First-principles data

KYbAsS4 (space group P21/m, monoclinic) by r2SCAN+rVV10 => band center ε_4s − E_VBM of occupied As states -9.80 eV, As 4p orbital occupancy per atom 2.7, S 3p orbital occupancy per atom 4.6, band center ε_3p − E_VBM of occupied S states -3.95 eV
BaYAgTeSe2 (space group Cmcm, orthorhombic) by r2SCAN+rVV10 => band center ε_5s − E_VBM of occupied Te states -10.94 eV, Te 5p orbital occupancy per atom 4.9, band center ε_5p − E_VBM of occupied Te states -2.40 eV, Se 4p orbital occupancy per atom 5.0, band center ε_4p − E_VBM of occupied Se states -2.39 eV
Na2Rh2GeSe6 (space group C2/m, monoclinic) by DFT-r2SCAN => band center ε_4p − E_VBM of occupied Se states -2.61 eV
InSeI (space group P3m1, trigonal) by r2SCAN+rVV10 => band center ε_5p − E_VBM of occupied I states -1.73 eV
Fr3InAs2 (space group Ibam) by r2SCAN+rVV10 => band center ε_4p − E_VBM of occupied As states -1.11 eV
Ga2Se2S (space group Cc, monoclinic) by DFT-r2SCAN => band center ε_3p − E_VBM of occupied S states -3.57 eV
Cu3In2GaSe6 (copper indium gallium selenide) (space group C2, monoclinic) by DFT-r2SCAN => band center ε_4s − E_VBM of occupied Ga states -7.78 eV, Ga 4p orbital occupancy per atom 1.7, Se 4p orbital occupancy per atom 4.6, band center ε_4p − E_VBM of occupied Se states -3.74 eV
Rb3Tl3SrBr8 (rubidium thallium strontium bromide) (space group R-3m, rhombohedral) by r2SCAN+rVV10 => band center ε_4p − E_VBM of occupied Br states -1.30 eV
RbTl2I3 (space group I4/mmm) by r2SCAN+rVV10 => band center ε_5p − E_VBM of occupied I states -1.43 eV
Tl2SrMnCl6 (space group R-3) by r2SCAN+U+rVV10 => band center ε_3p − E_VBM of occupied Cl states -1.85 eV
LiCa2PuTe4 (lithium calcium plutonium telluride) (space group P2/m, monoclinic) by r2SCAN+rVV10 => band center ε_5p − E_VBM of occupied Te states -2.00 eV
Sr2CuUS5 (strontium copper uranium sulfide) (space group Cmc21, orthorhombic) by DFT-r2SCAN => band center ε_3p − E_VBM of occupied S states -2.90 eV
K2LiNpSe4 (space group P2/m) by r2SCAN+rVV10 => band center ε_4p − E_VBM of occupied Se states -1.62 eV
KNa3Tl2I6 (potassium sodium thallium iodide) (space group C2/m, monoclinic) by r2SCAN+rVV10 => band center ε_5p − E_VBM of occupied I states -1.54 eV
AgSbSBr2 (space group Cmcm, orthorhombic) by r2SCAN+rVV10 => band center ε_3p − E_VBM of occupied S states -3.83 eV, Br 4p orbital occupancy per atom 5.4, band center ε_4p − E_VBM of occupied Br states -3.04 eV
Tl3ICl2 (space group Immm, orthorhombic) by r2SCAN+rVV10 => band center ε_3p − E_VBM of occupied Cl states -2.56 eV
Cu2SnTe2 (copper tin telluride) (space group C2/c, monoclinic) by r2SCAN+rVV10 => band center ε_5s − E_VBM of occupied Te states -11.96 eV, Te 5p orbital occupancy per atom 4.5, band center ε_5p − E_VBM of occupied Te states -3.55 eV
TiSiTe6 (space group C2/m) by r2SCAN+rVV10 => band center ε_5p − E_VBM of occupied Te states -3.01 eV
TlZnCrSe3 (thallium zinc chromium selenide) (space group P21/m, monoclinic) by DFT-r2SCAN => band center ε_3d − E_VBM of occupied Cr states -2.28 eV, Se 4p orbital occupancy per atom 4.8, band center ε_4p − E_VBM of occupied Se states -2.86 eV
Rb3PbMg2Cl9 (space group P-3m1) by r2SCAN+rVV10 => band center ε_3p − E_VBM of occupied Cl states -1.75 eV
CsZnPuSe3 (space group Cmcm) by r2SCAN+rVV10 => band center ε_5f − E_VBM of occupied Pu states -0.71 eV, Se 4p orbital occupancy per atom 4.8, band center ε_4p − E_VBM of occupied Se states -2.71 eV
Pb2ScAlSe5 (lead scandium aluminum selenide) (space group Cmc21, orthorhombic) by r2SCAN+rVV10 => band center ε_4p − E_VBM of occupied Se states -2.31 eV
Cs3Pb2CdBr9 (cesium lead cadmium bromide) (space group P-3m1, trigonal) by r2SCAN+rVV10 => band center ε_4d − E_VBM of occupied Cd states -7.71 eV, Br 4p orbital occupancy per atom 5.6, band center ε_4p − E_VBM of occupied Br states -1.79 eV
K3Ag3Nb2S8 (potassium silver niobium sulfide) (space group C2/c, monoclinic) by r2SCAN+rVV10 => band center ε_3p − E_VBM of occupied S states -2.39 eV
RbTlS4 (rubidium thallium sulfide) (space group P1, triclinic) by r2SCAN+rVV10 => band center ε_3p − E_VBM of occupied S states -3.10 eV
CaAg2GeSe4 (space group I222) by r2SCAN+rVV10 => band center ε_4p − E_VBM of occupied Se states -3.94 eV
GaGeI (space group Cmcm, orthorhombic) by r2SCAN+rVV10 => band center ε_4p − E_VBM of occupied Ge states -3.46 eV, I 5p orbital occupancy per atom 5.1, band center ε_5p − E_VBM of occupied I states -3.65 eV
SrCu2GeS4 (space group P3221) by DFT-r2SCAN => band center ε_3p − E_VBM of occupied S states -3.80 eV
AgPH2S4 (space group P1, triclinic) by DFT-r2SCAN => band center ε_3p − E_VBM of occupied S states -2.90 eV
BaBiCuSe3 (barium bismuth copper selenide) (space group P21/m, monoclinic) by r2SCAN+rVV10 => band center ε_3d − E_VBM of occupied Cu states -1.88 eV, Se 4p orbital occupancy per atom 4.9, band center ε_4p − E_VBM of occupied Se states -3.01 eV
In4IBrCl2 (space group P2/m, monoclinic) by r2SCAN+rVV10 => band center ε_4p − E_VBM of occupied Br states -3.25 eV, Cl 3p orbital occupancy per atom 5.5, band center ε_3p − E_VBM of occupied Cl states -3.08 eV
FrPbI2Br (space group P4/mmm, tetragonal) by r2SCAN+rVV10 => band center ε_4p − E_VBM of occupied Br states -2.42 eV